Q: What does HISS give for the (101) surface of BaAl2Te4 in #125 (t_film = 13.1 Å) (remark: doubtful: it includes the strain energy of another functional's geometry)?
A: The surface energy is 0.47 J/m2.

Q: What does PET-OMAD-S (machine-learned potential) give for the (10-10) surface of CaAuSb in #186 (t_film = 4.0 Å)?
A: The surface energy is 0.77 J/m2.